First-principles data

- gaseous NbF5, 10 Pa in 100 Pa of N2: ωB97M(2)//PBE0-D3(BJ) (remark: not checked against measurements) log10 of the equilibrium fraction of formula units present as monomers at 100 °C -0.8, log10 of the equilibrium fraction of formula units present as monomers at 200 °C 0.0, log10 of the equilibrium fraction of formula units present as monomers at 300 °C 0.0, log10 of the equilibrium fraction of formula units present as monomers at 400 °C 0.0
- gaseous BH3, 10 Pa in 100 Pa of N2: r²SCAN-D4//PBE0-D3(BJ) (remark: not checked against measurements) log10 of the equilibrium fraction of formula units present as monomers at 100 °C -7.6, log10 of the equilibrium fraction of formula units present as monomers at 200 °C -4.8, log10 of the equilibrium fraction of formula units present as monomers at 300 °C -3.0, log10 of the equilibrium fraction of formula units present as monomers at 400 °C -1.7
- gaseous Al(CH3)3, 10 Pa in 100 Pa of N2: PBE0-D3(BJ) (remark: not checked against measurements) log10 of the equilibrium fraction of formula units present as monomers at 100 °C 0.0, log10 of the equilibrium fraction of formula units present as monomers at 200 °C 0.0, log10 of the equilibrium fraction of formula units present as monomers at 300 °C 0.0, log10 of the equilibrium fraction of formula units present as monomers at 400 °C 0.0
- gaseous WBr5, 10 Pa in 100 Pa of N2: PBE0-D3(BJ) (remark: not checked against measurements; spin-orbit coupling is treated only roughly; a ground state's spin is unsure) log10 of the equilibrium fraction of formula units present as monomers at 100 °C 0.0, log10 of the equilibrium fraction of formula units present as monomers at 200 °C 0.0, log10 of the equilibrium fraction of formula units present as monomers at 300 °C 0.0, log10 of the equilibrium fraction of formula units present as monomers at 400 °C 0.0
- gaseous MoOCl3, 10 Pa in 100 Pa of N2: ωB97M(2)//PBE0-D3(BJ) (remark: not checked against measurements; a ground state's spin is unsure) log10 of the equilibrium fraction of formula units present as monomers at 100 °C -1.5, log10 of the equilibrium fraction of formula units present as monomers at 200 °C 0.0, log10 of the equilibrium fraction of formula units present as monomers at 300 °C 0.0, log10 of the equilibrium fraction of formula units present as monomers at 400 °C 0.0
- gaseous HfI4, 10 Pa in 100 Pa of N2: r²SCAN-D4//PBE0-D3(BJ) (remark: not checked against measurements) log10 of the equilibrium fraction of formula units present as monomers at 100 °C 0.0, log10 of the equilibrium fraction of formula units present as monomers at 200 °C 0.0, log10 of the equilibrium fraction of formula units present as monomers at 300 °C 0.0, log10 of the equilibrium fraction of formula units present as monomers at 400 °C 0.0
- gaseous NbCl5, 10 Pa in 100 Pa of N2: r²SCAN-D4//PBE0-D3(BJ) (remark: not checked against measurements) log10 of the equilibrium fraction of formula units present as monomers at 100 °C 0.0, log10 of the equilibrium fraction of formula units present as monomers at 200 °C 0.0, log10 of the equilibrium fraction of formula units present as monomers at 300 °C 0.0, log10 of the equilibrium fraction of formula units present as monomers at 400 °C 0.0
- gaseous ZrCl4, 10 Pa in 100 Pa of N2: ωB97M-V//PBE0-D3(BJ) (remark: not checked against measurements) log10 of the equilibrium fraction of formula units present as monomers at 100 °C 0.0, log10 of the equilibrium fraction of formula units present as monomers at 200 °C 0.0, log10 of the equilibrium fraction of formula units present as monomers at 300 °C 0.0, log10 of the equilibrium fraction of formula units present as monomers at 400 °C 0.0